First-principles data

Q: What does SCAN+rVV10 give for Ag$_2$AuVSe$_4$ (space group P$\bar{4}$2m, no. 111)?
A: The formation energy per atom is -0.30 eV per atom.

Task: estimate the PBEsol result for NaCuF3 (space group Pnma) (remark: doubtful: it relaxed to a cell whose proportions differ from the given one's by over 8%).
Answer: formation energy per atom -2.01 eV per atom

Task: estimate the HSE06 result for Sn$_3$GeRuP$_4$ (space group P1, no. 1).
Answer: formation energy per atom -0.21 eV per atom

Task: estimate the r2SCAN result for MoZr$_2$N$_3$ (space group P2$_1$/m, no. 11).
Answer: formation energy per atom -1.40 eV per atom